Q: What does HSE06 give for Cs4K2Cd2O in C2/m?
A: The calculated Eg is 0.00 eV.

Q: What does r²SCAN give for Ca2Zn3Al6 in P-62m?
A: The calculated Eg is 0.00 eV.

Task: estimate the HSE06 result for Y2SiSe in I41/amd.
Answer: calculated Eg 0.00 eV

Q: What does HSE06 give for CrPSe3 in P-1?
A: The calculated Eg is 0.79 eV.

Task: estimate the HSE06 result for IrSF in R3m.
Answer: calculated Eg 2.34 eV

Q: What does r²SCAN give for CuCoHfS4 in Imma?
A: The calculated Eg is 0.33 eV.

Task: estimate the r²SCAN result for RbO3 in P2_1/c.
Answer: calculated Eg 1.65 eV

Q: What does HSE06 give for KRaCl3 in R-3?
A: The calculated Eg is 6.19 eV.

Task: estimate the HSE06 result for Ag2NiRhO4 in P2/m.
Answer: calculated Eg 0.00 eV

Q: What does HSE06 give for RbLiBeTe2 in I-4m2?
A: The calculated Eg is 2.88 eV.

Task: estimate the r²SCAN result for La8Ga2Si in C2/m.
Answer: calculated Eg 0.00 eV

Q: What does GW (G₀W₀@r2SCAN) give for Ba2Sb2O2Se3 in C2/m?
A: The calculated Eg is 1.74 eV.

Q: What does HSE06 give for NOClF4 in I4cm?
A: The calculated Eg is 3.94 eV.

Task: estimate the HSE06 result for Ag3BO3 in R-3c.
Answer: calculated Eg 2.21 eV

Task: estimate the HSE06 result for Li2CePuSe4 in P2/m.
Answer: calculated Eg 2.11 eV

Q: What does r2SCAN+U give for CeZrF7 in P2_1?
A: The calculated Eg is 2.03 eV.